Simulation summary

formula; space group; system; theory; result
KNaPH; P3m1; -1.5% uniaxial strain along [11-20]; AM05; volume 22.9 Å3/atom
rhombohedral ZnGa2SnO6; #146; +2% strain applied along the [11-20] axis; HSE; "calculated minimum direct band gap 3.692 eV; E_strained − E_unstrained 3.009 meV atom⁻¹; uniaxial stress σ (positive in tension) 4.807 GPa"
orthorhombic W2Ru3IrCo2; #25; -; DFT-LDA; density of states within about 0.2 eV of the Fermi energy 0.762 states/eV per atom
Ta3Mn2Ni; Cmmm; -; RPA@r²SCAN; formation energy from the elements -0.16 eV per atom